Computed values

alpha-aluminium oxide in No. 167, Ca–H complex (Ca_Al–H_i), in its lowest form at each charge by r²SCAN (remark: not checked against measurements) -> relaxation volume in charge state +1 with the Fermi level at the valence band maximum 14.4 Å3, V_rel (q = +1, EF = CBM) 22.4 Å3
lone N ad-atom on Au(111) by RPBE (remark: not checked against measurements) -> adatom adsorption energy E_ads (gas-phase atom as zero, negative if bound) -2.238 eV
Al1 Mo3 in No. 223, Os substitutional on Al by PBEsol on r2SCAN geometries (remark: not checked against measurements) -> dissolution energy of Os with elemental bulk Os and Al as reference states 1.56 eV
heavily selenium-doped GaAlAs2 (P-4m2) with 6.25% arsenic-site substitution (1.4×10²¹ cm⁻³), ordered alloy, periodic array of neutral dopants, at the undoped r2SCAN lattice, no spin-orbit coupling by TASK on r2SCAN geometries (remark: not checked against measurements; the sampled k-points may miss some valleys) -> Fermi level relative to the conduction band minimum of the undoped host at the same electron concentration with a jellium background 0.587 eV